DFT results

crystal	system	theory	remark	result
complex of one oxygen vacancy and 2 hydrogen atoms near the interface of Al2O3 on In0.5Ga0.5As(110)	0.3 Å into the amorphous Al2O3 from interface 1, the upper (110) face of In0.5Ga0.5As against Al2O3	HSE06	one site in one model; includes a wider rearrangement of the stack; not checked against measurements	binding energy (positive if bound) relative to 2 free H atoms (charge 0 before and after) 2.95 eV; binding energy (positive if bound) relative to 2 free H atoms (Fermi level at the VBM of In0.5Ga0.5As) 4.95 eV; binding energy (positive if bound) relative to 2 free H atoms (Fermi level at mid-gap of In0.5Ga0.5As) 4.43 eV; binding energy (positive if bound) relative to 2 free H atoms (Fermi level at the CBM of In0.5Ga0.5As) 3.91 eV
O vacancy with 2 added H atoms near the amorphous HfO2/amorphous SiO2 interface	1.5 Å into the amorphous SiO2 from interface 1	HISS	one site in one model; the passivant doesn't stay bonded at the defect; includes a wider rearrangement of the stack; an unsure charge correction; its depth differs with its charge; not checked against measurements	binding energy (positive if bound) relative to 2 free H atoms (Fermi level at the VBM of amorphous HfO2) 11.25 eV
O vacancy with added 2 H near the interface of SiO2 on Si0.5Ge0.5(001) strained to Si	0.3 Å into the Si0.5Ge0.5 from interface 1	r2SCAN	one site in one model; not checked against measurements	binding energy (positive if bound) relative to 2 free H atoms (charge 0 before and after) 5.14 eV; binding energy (positive if bound) relative to 2 free H atoms (Fermi level at the VBM of Si0.5Ge0.5) 5.14 eV; binding energy (positive if bound) relative to 2 free H atoms (Fermi level at mid-gap of Si0.5Ge0.5) 5.14 eV; binding energy (positive if bound) relative to 2 free H atoms (Fermi level at the CBM of Si0.5Ge0.5) 5.14 eV
an N vacancy with added 2 H near the interface of Al2O3 on Al0.25Ga0.75N(0001)	1.5 Å into the Al0.25Ga0.75N from interface 1, the Ga face, (0001), of Al0.25Ga0.75N against Al2O3	r2SCAN	one site in one model; the defect moves or rebonds away from this site; includes a wider rearrangement of the stack; an unsure charge correction; its depth differs with its charge; not checked against measurements	binding energy (positive if bound) relative to 2 free H atoms (charge +2 before and after) 3.58 eV